We ran HSE03 on CsLiTeCl6 (P312, trigonal) and found that its theoretical band gap is 3.72 eV.